- hcp Hf [P63/mmc], (0001) surface: r2SCAN (remark: on (0001)) ΔE‡_diss from CH$_{4}$(g) (r²SCAN) 0.459 eV, E$_{FS}$(CH$_{4}$ dissociation, adjacent fragments, r²SCAN) -1.43 eV, E$_{TS}$(CH$_{4}$ dissociation, r²SCAN) 0.46 eV
- (102) chalcopyrite magnesium silicon arsenide surface: r2SCAN (remark: on (102), C next to Si, H to As and Si) ΔE‡_diss from CH$_{4}$(g) (r²SCAN) 1.355 eV, energy barrier for CH$_{4}$ dissociation from the molecularly adsorbed state (r²SCAN) 1.51 eV, E$_{TS}$(CH$_{4}$ dissociation, r²SCAN) 1.35 eV
- (010) Ti$_{5}$In surface [Cmmm]: r2SCAN (remark: on the Ti side of (010), next to Ti) ΔE‡_diss from CH$_{4}$(g) (r²SCAN) 0.61 eV, E$_{FS}$(CH$_{4}$ dissociation, adjacent fragments, r²SCAN) -0.91 eV, E$_{TS}$(CH$_{4}$ dissociation, r²SCAN) 0.61 eV